DFT results

According to ωB97M-V/SMD//B3LYP-D4, the aqueous cleavage of the Si-N bond of Si(NHSiH3)2(NH2)-NHSiH3 (a cluster model of silicon nitride) by H2F3⁻ (3 further explicit waters, etchant at 1 mol/L, associative path) (remark: this method missed its lab check; probably overstates the barrier, as another protonated group would leave first; ωB97M-V's Si-N barriers are far below those from measured etch rates) has an effective activation Gibbs energy at 25 °C (maximum rise above the lowest preceding minimum, reactants included) of 39.9 kJ mol⁻¹ and a lg(k/s⁻¹) per bond from Eyring theory at 25 °C and c(etchant) = 1 mol/L of 5.8.

According to PBEsol, the band of the Ga-O stretch of OH bonded to Ga (one mode per cell) at the reacting site before the step O-H* + O-SiH3* → (O)2SiH2* + H2 (earlier: SiH3(NiPr2) binds at O-H and loses NiPr2 as HNiPr2) on OH-terminated amorphous InGaZnO4 (6.9 OH nm⁻²) (in-plane cell area of 1.2 nm²) (remark: such values missed their lab check in r2SCAN+rVV10; one small patch, and a learned potential made the glass) has a harmonic frequency of 594 cm^-1.

At the r²SCAN ΔSCF level, an O atom (of a hydroxyl; neighbours Ga at 1.82 Å (which has 4 O), Zn at 1.99 Å (4 O); H at 1.000 Å; 1.0 Å from the defect) at interstitial H (charge -1; as a hydroxyl; nearest metals Ga at 2.3 Å, Zn at 2.4 Å, In at 2.9 Å, Zn at 3.1 Å and In at 3.3 Å) in a-InGaZnO (In:Ga:Zn = 2:1:2) (remark: a learned potential made the glass; the structure isn't a minimum in HSE06; metals trap two of the electrons, and in HSE06 such forms are almost never as stable as charge +1; includes a lasting rearrangement of the glass; without the cell's charged background, about 0.2 eV higher per unit of positive charge) shows an O 1s XPS binding energy shift vs. the mean over O atoms in the defect-free film of 1.22 eV.

At the DD-PBE0 on HSE06 geometries level, the Re_Si defect in zinc-blende SiGe (an ordered alloy, charge 0, spin 1/2, about D2d symmetry) shows a total spin population on the Ge atoms of 0.02 electrons, a total spin population on the Re atoms of 0.83 electrons and a total spin population on the Si atoms of 0.14 electrons.

At the PBEsol on HSE06 geometries level, the N_C–Mg_Si pair in 4H-carborundum (4H, q = +1, S = 1, C(h) and Si(k) sites, approx. Cs point group) (remark: such values missed their lab check; not corrected for spin contamination; values under 150 MHz may be the supercell's) shows an electron spin dipole-dipole part of the fine-structure parameter D of 1066 MHz and an absolute value of the rhombic ZFS parameter E (spin-spin part) of 99 MHz.

At the HSE06-D3(BJ) on r²SCAN+rVV10 geometries level, one Cl atom + pristine 1L-WSe2 (1H phase, no substrate) (at the point of landing) shows a total spin moment Ms of 1 μ_B and a computed gap between the highest occupied and lowest unoccupied states at Γ for a sheet supercell of 81 atoms of 0.88 eV.

According to optB86b-vdW, a bilayer of α-In2Se3-type In2S3, upper layer fourfold side up and lower layer fourfold side down, sliding from AbBcA BaCcB to AbBcA CbAaC stacking (under +2% biaxial strain, stacking listed bottom to top, anions in uppercase) (remark: not checked against measurements; this method probably binds layers somewhat too strongly; a change to the β form may be easier than sliding) has an interlayer sliding barrier of 26.21 meV per unit cell and an interlayer sliding barrier per unit area of 1.930 meV Å⁻².

At the RPBE//rev-vdW-DF2 level, MoO2Cl2(ads) → MoOCl2(ads) + O(ads) on Mo(321) at a CO precoverage of 7.2 nm⁻² (in-plane cell area 1.11 nm²) (remark: the layer rearranges into a higher form than its reference, and a lower one may exist) shows an energy of the activated complex relative to the reactant in the gas phase of -2.04 eV and a transition-state energy relative to that on the clean surface, both referenced to the gas phase of 1.81 eV.

According to optB88-vdW//rev-vdW-DF2, Ir(CH2CHCH)* on Si-terminated IrSi(011) (b < a < c) at a preadsorbed Si coverage of 15.3 nm⁻² (in-plane cell area 1.57 nm²) (remark: the same calculation in rev-vdW-DF2 missed its lab check on clean surfaces; the surface itself rearranges; the layer is metastable; it binds differently on the clean surface) has a ΔΔE_ads vs. clean surface (positive = weaker binding) of -1.86 eV.

At the LAK on r²SCAN+rVV10 geometries level, 2H-phase MoTe2 (P63/mmc) with 4.17% Ti-for-Mo substitution (dopant concentration 5.4×10²⁰ cm⁻³) (bulk layered crystal, periodic neutral dopants, undoped r2SCAN+rVV10 lattice, site symmetry mm2, no SOC) (remark: not checked against measurements; another form is close in energy, and other methods may prefer it) shows a total spin moment per impurity of 2 μ_B, a local spin moment m_Ti of 0.16 μ_B and a magnetic moment on the atoms neighboring Ti of -0.10 μ_B.

According to r²SCAN, an O atom (of a hydroxyl; neighbours Ga at 1.93 Å (which has 5 O), Ga at 2.09 Å (4 O); H at 0.973 Å; 0.97 Å from the defect) at interstitial H (charge -1; as a hydroxyl; nearest metals Ga at 2.4 Å, Ga at 2.5 Å, Ga at 2.6 Å, Ga at 2.8 Å and Zn at 3.0 Å) in Ga-Zn-O in the amorphous phase (Ga:Zn at. ratio 2:1) (remark: such values missed their lab check; a learned potential made the glass; metals trap two of the electrons; includes a lasting rearrangement of the glass) has a nuclear quadrupole coupling constant C_Q of ¹⁷O of -5.67 MHz and a quadrupole asymmetry parameter η of 0.46.

According to RPBE, SrF2 (Fm-3m) (fluorite-type structure, in shear on (001) along [100], other stresses relaxed) has a shear stress (true) at 21% applied shear strain of 4.59 GPa and a shear stress (true) at 24.5% applied shear strain of 5.18 GPa.

At the optB88-vdW//rev-vdW-DF2 level, the HfF3 adsorbate on the Hf/N-terminated HfN(100) facet (remark: the same calculation in rev-vdW-DF2 missed its lab check on binding energies) shows an adsorption free energy in the harmonic approximation at 200 °C and 10 Pa of -2.38 eV, an adsorption free energy in the harmonic approximation at 300 °C and 10 Pa of -2.10 eV and an adsorption free energy in the harmonic approximation at 400 °C and 10 Pa of -1.83 eV.

At the r²SCAN ΔSCF on r²SCAN+rVV10 geometries level, an O atom (bonded to C and Ti) of intact adsorbed Ti(OMe)4 on bare Rh(111) (coverage 1.01 per nm²) (remark: its lab check passed, but had no case like this) shows an O 1s core-level binding energy relative to EF (calibrated against one experimental peak) of 530.75 eV.

At the r²SCAN level, Cu in place of Si at the coincident-lattice interface between the Si-terminated (111) face of CoSi2 and the (110) face of bcc Ta (solute on the most compressed Si site, 1 solute per 1.22 nm², 5:8 surface-cell match, 24.7° rotation, Ta strained 0.5% and -1.5%) (remark: not checked against measurements; an idealized interface, with no sites tried inside the Ta) shows an E_seg relative to a substitutional site in bulk CoSi2 (negative if bound) of -0.42 eV.

According to r²SCAN+rVV10, the reaction N-SiCl3* + NH2 → N-SiCl2(NH2)* + Cl (ligand's substitution by a radical; following N-H* + SiCl4 → N-SiCl3* + HCl; the grafted Si is bonded to one NH of the surface) on NH2/NH-terminated β-Si3N4(0001) (6.0 NH2 nm⁻², 6.0 NH nm⁻²) (A = 1.50 nm² per surface cell) has a zero-point correction to the activation barrier, from the start of the path of 0.04 eV, a ZPE correction to the apparent activation barrier, measured from the separated reactants of 0.11 eV and a ZPE contribution to the overall reaction energy, with reactants and products both at infinite separation of 0.16 eV.